- bixbyite In2O3 in Ia-3, vacancy of In, on the In site with 6 O neighbours at a mean 2.19 Å, net spin 2 μB at charge +1 and 1 μB at charge 0: DD-r2SCAN + one-dimensional multiphonon theory with HSE06 coupling (remark: the same atoms are lower as another defect; the host also self-traps holes; from an extrapolated curve; such values missed their lab check badly, and real capture can be far faster) hole capture cross-section σ$_p$ at 300 K via direct multiphonon emission, defect charge q = 0 before capture 1.3e-15 cm²
- GaAs in F$\bar{4}$3m, No. 216, Mg on Ga's site at the Ga core of the 90° Shockley partial, Burgers vector 1/6⟨112⟩, line along ⟨110⟩, glide plane (111), core structure: glide set, with the double-period reconstruction, one defect per 16.0 Å of line: DFT-r2SCAN (remark: this method missed its lab check in Si; includes the potential of a charged line, which depends on the cell) defect–dislocation interaction energy, attraction counted as positive, Fermi energy 0.21 eV above the valence band edge 0.77 eV, defect–dislocation interaction energy, attraction counted as positive, Fermi energy 0.82 eV above the valence band edge 0.23 eV
- Zr2Ag in I4/mmm, r2SCAN structure: PBEsol + Boltzmann transport with a constant mean free path (remark: the same calculation in r2SCAN missed its lab check; the mean Hall coefficient's sign depends on the scattering that is assumed) ordinary R$_H$ (B ∥ a, B → 0, 295 K) -0.791 ×10⁻¹⁰ m³/C, 295 K low-field ordinary Hall coefficient (B along c, electrons negative, holes positive) -2.93 ×10⁻¹⁰ m³/C, direction-averaged ordinary low-field Hall coefficient R$_H$ at 295 K (negative for electrons) -1.50 ×10⁻¹⁰ m³/C
- Pd in Fm$\bar{3}$m, No. 225, chlorine in an interstitial position, Cl at its preferred site, with 6 Pd in its coordination shell: DFT-r2SCAN (remark: run without spin, though r2SCAN would give the crystal moments) energy quantum of the softest of the three localised chlorine vibrations with the host held fixed 40 meV, Cl vibrational energy ħω (middle of three modes, frozen host lattice) 40 meV, energy of the highest of the three local vibrational modes of Cl in a frozen host lattice 40 meV
- Rh(CH$_2$CHCH$_2$)$_3$* → Rh(CH$_2$CHCH$_2$)$_2$* + CH$_2$CHCH$_2$* on Rh(211): harmonic transition-state theory on r2SCAN+rVV10//rev-vdW-DF2 (remark: the same calculation in rev-vdW-DF2 missed its lab check on barriers; it probably has a faster way to split; DFT didn't follow the whole path; the slab's lower magnetic state isn't used) log10 k$_f$(200 °C) in s⁻¹ 9.8, log10 k$_f$(300 °C) in s⁻¹ 10.2, log10 k$_f$(400 °C) in s⁻¹ 10.5, log10 of the backward rate constant in site⁻¹ s⁻¹ at 300 °C and unit coverages -2.0, log10 of the reaction probability per incident gas molecule at 300 °C 0.0
- C in Fd-3m, Al on C's site next to interstitial H, charge 0, Cs symmetry: RPBE at r2SCAN's lattice hydrogen–carbon bond distance in the defect center 1.121 Å
- cassiterite (SnO$_2$), substitutional silicon impurity at the tin site, most stable geometry for each charge state: DD-r2SCAN (remark: not checked against measurements) (+/0) thermodynamic transition level above the valence band edge 1.09 eV, pressure coefficient of the (+1/0) transition level relative to the valence band maximum -15 meV/GPa, pressure coefficient of E$_C$ − ε(+1/0) 69 meV/GPa
- Hf at the coincidence interface of Cu(111) with Ru(0001), substituting on the most open Cu site, one solute atom per 0.72 nm², matched at 13:12 surface cells, rotated by 16.1°, Ru strained by -2.7% and -2.7%: DFT-r2SCAN (remark: not checked against measurements; an idealized interface, with no sites tried inside the Ru) solute segregation energy, referenced to a substitutional site in bulk Cu (negative values favour segregation) -0.99 eV
- unsupported 8-cation-layer ZrO$_2$ (110) slab cleaved from the cubic Fm-3m phase, surface loading of 3 H$_2$O for every 36 Å² of each face: r2SCAN+rVV10 (remark: not checked against measurements; the film left that phase as it relaxed, and what it became depends on the search) average bond length in cation layer 1 from the surface (averaged over both surfaces) 2.093 Å, average bond length in cation layer 2 from the surface (averaged over both surfaces) 2.138 Å, average bond length in cation layer 3 from the surface (averaged over both surfaces) 2.141 Å, average bond length in cation layer 4 from the surface (averaged over both surfaces) 2.143 Å
- reaction of H$_3$O⁺(aq) with the AlSb model cluster Al(OH)$_2$(H$_2$O)-SbH$_2$ that hydrolyzes the Al–Sb bond, 3 extra explicit H2O, [etchant] = 1 M, hydrolysis pathway: LC-ωPBE-D3(BJ)/SMD//B3LYP-D4 (remark: this method missed its lab check; in ωB97M-V/SMD it lies below a neighboring minimum, so is no barrier from that side; includes the metal's uptake of water; the metal may hold too few waters) ΔG of TS2 vs. separated reactants (H transfer, 25 °C) 13.9 kJ mol⁻¹
- a-InGaZnO$_4$, O atom (bonded to 1 In, 2 Ga and 1 Zn; 3.44 Å from the defect) at an O vacancy holding one H (charge +1; as H on metal; the missing O was bonded to 3 In and 1 Ga; nearest metals In at 1.9 Å, In at 2.1 Å, Ga at 2.4 Å, In at 2.4 Å and Ga at 3.3 Å): DFT-r2SCAN (remark: such values missed their lab check; a learned potential made the glass; includes a lasting rearrangement of the glass) C_Q(¹⁷O) 2.80 MHz, asymmetry parameter η of the electric field gradient tensor 0.80
- gaseous TiMeCl2⁻, triplet, anion of: dichloro(methyl)titanium: ωB97X-D3(BJ) zero-point energy 0.964 eV, lowest harmonic vibrational frequency 81 cm^-1, highest harmonic frequency ω$_{max}$ 3062 cm^-1
- O-site N in amorphous Ga-Zn mixed oxide ([Ga]:[Zn] = 1:2), charge -1, as a nitride ion, with N bonded to Ga at 1.85 Å, Ga at 1.86 Å, Zn at 1.89 Å: DFT-r2SCAN (remark: a learned potential made the glass) highest harmonic vibrational frequency of the defect atoms (host fixed) 748 cm^-1, Bader charge q$_{Bader}$ of that N -1.57 e
- H interstitial in amorphous Ga-Zn-O (Ga:Zn = 1:1): HSE06 (relaxed in HSE06) (remark: a learned potential made the glass; not checked against measurements; leaves out levels buried in the valence band; some of its traps are shallow in r2SCAN, and may ionise in a larger cell) standard deviation over sites of the filled Kohn-Sham defect level (charge -1, as a hydroxyl beside two trapped electrons) 0.37 eV
- Ru in Fm$\bar{3}$m, No. 225, Ag on Ru's site at the intrinsic stacking fault on (111): PBEsol on rescaled r2SCAN geometries (VASP) (remark: not checked against measurements; the reference site may not be converged) segregation energy at the site closest to the fault plane (negative = bound) 0.585 eV, ΔE$_{seg}$ (most favorable site near the fault, negative = segregation favored) -0.081 eV
- polar orthorhombic (Pca21) Hf0.5Zr0.5O2 with Er on 12.5% of the cation sites and compensating vacancies on 3.12% of the O sites, stress-free, one quasi-random Hf14Zr14Er4O62 cell: r2SCAN+rVV10 (remark: not checked against measurements) unit-cell parameter a 5.252 Å, b-axis lattice parameter 5.075 Å, c-axis lattice constant 5.122 Å